Computed values

kagome CoSn, (0001) surface plane, top layer 2 Sn, then Co3Sn and, on the other side, top layer Co3Sn, then 2 Sn | r2SCAN meta-GGA | mean E_surf: 1.06 J m-2 | average isotropic surface stress (positive = tensile): 1.5 N/m
TiAuGa2 (P4/mmm), (100) surface plane, top layer TiGa, then AuGa and, on the other side, top layer AuGa, then TiGa | r2SCAN meta-GGA | mean E_surf: 1.45 J m-2 | average isotropic surface stress (positive = tensile): 2.5 N/m